DFT results

Compound; System; Method; Remark; Quadrupole interaction constant C_Q of the ⁷¹Ga nucleus [MHz]; Asymmetry parameter η of the electric field gradient tensor
melt-quenched amorphous InGaZnO4 (quench rate 3 K/ps); Ga atom (bonded to 5 O at 1.86 to 2.08 Å), defect-free, melt-quenched sample 7; r²SCAN; "such values missed their lab check; a learned potential made the glass"; 19.5; 0.40